First-principles data

- Mg2AuInSe4 [I-42m]: r2SCAN+rVV10 mean energy of the filled selenium 4p states measured from the valence band edge -2.61 eV
- NdPt2B [#180]: r2SCAN Im ε_inter at ħω = 0.5 eV 31, Im ε_inter at ħω = 0.75 eV 37, Im ε_inter at ħω = 1 eV 39, Im ε_inter at ħω = 1.25 eV 32, Im ε_inter at ħω = 1.5 eV 27, Im ε_inter at ħω = 2 eV 18
- Ca8AuGa2 [#12]: r2SCAN width of the hyperbolic frequency range 0.00 eV, ⟨ε2^inter⟩ (800–2500 nm) 34
- CuZnAl4 [#141]: r2SCAN volume 16 A^3/atom